compound	symmetry	case	method	remark	relative reduction in κph (300 K) [%]
ZnInGaO4	R3m	Ti on In's site, ordered model, charge +1, no free-carrier scattering, 1e20 defects/cm³, averaged over directions	r²SCAN + T-matrix and Boltzmann transport	this method missed its lab check on dopants that give free carriers; the defect's scattering is probably a little low; the real, disordered material conducts heat much less well; probably a little high, from the phonon mesh	11